First-principles data

Ba2GaTaO6 in Fm-3m, In substituting for Ba, 1 in 8 by r2SCAN meta-GGA -> net spin moment of the cell 0.997 μB, largest spin moment on one atom 0.475 μB
ordered GeS$_{0.2}$Te$_{0.8}$ in Cm, No. 8, (010) surface plane, 4.1-Å-thick slab by HSE06@PBE (remark: doubtful) -> calculated smallest direct gap 0.962 eV